cubic Hf4C3O in Pm-3m
functional: DFT-r2SCAN
bulk modulus: 250 GPa

rhombohedral Th2CAs in R-3m
functional: DFT-r2SCAN
bulk modulus: 126 GPa

ScCo3Al6Si2 in P6/mmm
functional: DFT-r2SCAN
bulk modulus: 128 GPa

rhombohedral La3Hf4N8 in R-3m
functional: DFT-r2SCAN
bulk modulus: 182 GPa

cubic caesium hexafluorosilicate (Cs2SiF6) in Fm-3m
functional: r2SCAN+rVV10
bulk modulus: 23 GPa

hausmannite (trimanganese tetroxide)
functional: r2SCAN+U
bulk modulus: 142 GPa
expt.: bulk modulus 137 GPa (hausmannite, powder, isothermal, pressure derivative assumed 4, static compression)

tetragonal Ta4RePt2 in I4/mmm
functional: DFT-PBEsol
bulk modulus: 258 GPa

tetragonal Mn2Co4AlSb in I4_1/amd
functional: DFT-r2SCAN
bulk modulus: 190 GPa